DFT results

Within r2SCAN meta-GGA, Sr2Ca3Pt2 (C2/m) is found to have an atomic volume of 31.4 Å³ per atom. SrBiBS4 (P21/m) was studied in r2SCAN meta-GGA, where its atomic volume equals 21.9 Å³ per atom. rhombohedral Li2HgMnBr6 (R3) was studied in r²SCAN+U+rVV10, where its atomic volume equals 24.9 Å³ per atom. tetragonal ordered Cs0.5Rb0.5CdF3 (P4/mmm) was studied in r2SCAN meta-GGA, where its atomic volume equals 17.6 Å³ per atom.